DFT results

- Ga dangling bond (backed by three N) with added SH near the interface of HfO2 on GaN(0001), 0.7 Å into the GaN from interface 1, the Ga face, (0001), of GaN against HfO2: HISS (remark: one site in one model; the site was built around H, so may be tight; a lower structure may be missing; its depth differs with its charge; not checked against measurements) Eb (positive if bound) relative to an isolated SH radical at fixed charge +1 0.81 eV